Q: What does HSE give for GeSi2P3 [P4/m]?
A: The computed minimum direct band gap is 2.05 eV.

Task: estimate the HSE result for Tl₃In₃WO₁₂ [R3].
Answer: computed E_gap 2.34 eV

Task: estimate the HSE result for Na₃BiTe₃ [P2₁3].
Answer: computed E_gap 1.86 eV

Q: What does HSEsol give for ScNb₃O₆ [P6₃22]?
A: The average volume per atom is 11.5 Å³/atom.